## Y6AsSb5 (C2/m)
DFT (PBEsol) results
K_0: 68 GPa

## Al4CuNi2Co (P4mm, no. 99), neutral Al-on-Co antisite, 32-atom cell, μ_i = μ_i(pure element)
DFT (r2SCAN) results
remark: doubtful
formation energy: 1.84 eV